First-principles data

crystal	symmetry	theory	result	experimental value
TlCl	Fm-3m	DFT (PBE)	energy of formation -1.05 eV per atom	TlCl (Pm-3m): formation enthalpy = -49.37 kcal/mol (298 K)
Fe3TiO6	P1	r2SCAN+U	density 4.98 g/cm³; energy above competing phases 11 meV/atom	-
Tl₂Sr₂CoO₇	P4̄2₁m, tetragonal	r2SCAN meta-GGA	volume 16.9 Å³ per atom	-
CuNbW₂S₆	Amm2, orthorhombic	DFT (PBE)	density 5.90 g/cm³; energy above competing phases 41 meV/atom; cohesive energy 5.36 eV/atom	-
RbV₂Se₂F	P4/mmm, tetragonal	a test of r2SCAN's magnetic order (no splitting calculated)	mean altermagnetic splitting in HSE06 0.000 eV	-
Zr₂NBr₂	P3̄m1, trigonal	r2SCAN+rVV10	volume 19.6 Å³ per atom	-
Cr₂Te₂I	Pnma, orthorhombic	r2SCAN+rVV10	density 6.07 g/cm³; cohesive energy 3.27 eV/atom; states at Fermi level 0.30 per eV per atom	-
GaAl₂CrO₆	Cmc2₁, orthorhombic	r2SCAN+U	largest atomic moment 2.40 μB; magnetisation 0.00 T; lead of parallel spins over the best other order -15 meV per magnetic atom	-